DFT results

Within LDA, a cobalt phosphoselenide(001) slab (P2<sub>1</sub>3) (11.0 Å film) is found to have an ionization potential of 5.13 eV.